DFT results

compound	symmetry	system	method	remark	surface formation energy [J/m2]
Cu2Sb-type diiron arsenide(100) surface	-	3.7-Å-thick slab	r2SCAN+rVV10	doubtful: it includes the strain energy of another functional's geometry	1.24
Al₃AsPSb(010) surface	Cm, no. 8	8.2-Å-thick slab	PET-OMAD-S+D3(BJ) (machine-learned potential)	-	1.00
GeN₂OSi(100) surface	P2₁, no. 4	14.4-Å-thick slab	PBE+D3(BJ)	doubtful: it includes the strain energy of another functional's geometry	1.88
BiP₂SnSr₂(110) surface	P4mm, no. 99	6.3-Å-thick slab	MACE-MPA-0 (machine-learned potential)	-	0.35